Computed values

* Pt₅Cu₃ in #166: r²SCAN density of states at the Fermi level with spin-orbit coupling 0.54 per eV per atom, atomization energy per atom with SOC 4.83 eV atom⁻¹